DFT results

Formula; Space group; Theory; Result
CsTl2BiF6; P21/c; DFT (r2SCAN); volume 22.6 Å³ per atom
CaSnSiS4; P21/m; r²SCAN+rVV10; volume 22.9 Å³ per atom
MgSb2Te4; R-3m; r²SCAN+rVV10 shifted to the HSE06 gap; "refractive index at 589 nm (across c) 5.32; refractive index at 589 nm (along c) 6.23"
La2Ag2Sn3; Cmcm; DFT (r2SCAN); "colour CIELAB (L*) 77; colour CIELAB (a*) 1; colour CIELAB (b*) -1; colour CIELAB (C*) 2"
Y7InS5; Cmcm; DFT (r2SCAN); "electrons per atom (filled shells, Y 4d) 2.1; electrons per atom (filled shells, In 5s) 1.2; band centre from the Fermi level (filled shells, In 5s) -5.66 eV; electrons per atom (filled shells, In 5p) 2.6; band centre from the Fermi level (filled shells, In 5p) -1.66 eV; electrons per atom (filled shells, S 3p) 4.6"
C9H6BrClS; P21/c; r²SCAN+rVV10 shifted to the HSE06 gap; "refractive index at 589 nm (perpendicular to the ab plane) 1.88; refractive index at 589 nm (along b) 1.92; refractive index at 589 nm (along a) 2.19"
La6Ir3Ag; P21/m; DFT (r2SCAN); bulk modulus 51 GPa
Ca3BiP; C2/m; r²SCAN+rVV10 shifted to the HSE06 gap; "refractive index at long wavelengths 3.08; electronic permittivity 9.48; refractive index at 589 nm 4.09; birefringence at long wavelengths 0.053; birefringence at 589 nm 0.219; onset of direct absorption at 1 per μm 1.70 eV"
Ti2Pt9Al; P4/mmm; DFT (r2SCAN); "permittivity at 633 nm (ε1) 19; permittivity at 633 nm (ε2) 39"
Na4Sc3AsS8; R-3m; r²SCAN + spin-orbit coupling; "valence spin splitting 0.00 meV; valence spin splitting coefficient α 0.00 eV Å; conduction spin splitting 0.00 meV; conduction spin splitting coefficient α 0.00 eV Å"
Ba2InHfO6; Fm-3m; DFT (r2SCAN); "nearest neighbours (Hf–O) 2.07 Å; nearest neighbours (In–O) 2.15 Å; nearest neighbours (Ba–O) 2.98 Å"
Ho2ReB6; Pbam; DFT (r2SCAN); "interband ε2 (3 eV) 13; interband ε2 (5 eV) 10"
Tl2Co3F8; C2/m; r²SCAN+U+rVV10 shifted to the HSE06 gap; "refractive index at 589 nm (nearly perpendicular to the bc plane) 1.68; refractive index at 589 nm (at 7° from c) 1.71; refractive index at 589 nm (along b) 1.73"
Ta5CrRu4; P4/mmm; DFT (r2SCAN); "unscreened plasma energy of free electrons 4.01 eV; least unscreened plasma energy over polarisations 2.66 eV; lowest plasmon 16.13 eV; sunlight absorbed by an opaque piece 42 %; daylight through a 10 nm film 15 %; width of hyperbolic range 0.00 eV"
SrSn2Se3; Pmc21; r²SCAN+rVV10; "mean Bader basin volume (Sr) 19.4 Å³; mean Bader basin volume (Sn) 24.5 Å³; mean Bader basin volume (Se) 33.5 Å³"
Na2MnF5; P21/c; r²SCAN+U; "electrons per atom (filled shells, Mn 3d) 4.8; band centre from the valence band top (filled shells, Mn 3d) -3.46 eV; electrons per atom (filled shells, F 2p) 5.7; band centre from the valence band top (filled shells, F 2p) -3.48 eV"